Computed values

[GGA-PBEsol] AgCu in No. 12, (001) surface, 4.3 Å film: D(E) averaged from about 0.2 eV below to about 0.2 eV above E_F = 0.331 states/eV per atom
[GGA-PBEsol] ordered AlAs₀.₈Sb₀.₂ in No. 119, (100) surface, 6.1 Å film: surface energy γ = 0.80 J/m^2
[r²SCAN+D3(BJ)] SnGeS4 in P3m1, neutral Ge interstitial, 24-atom cell, from the pure elements: E_form = 0.60 eV
[DFT-LDA] zinc-blende GaP in F-43m, Sb substituting for P, 1 in 27 (remark: doubtful: it includes the strain energy of another functional's geometry): substitutional energy = 1.15 eV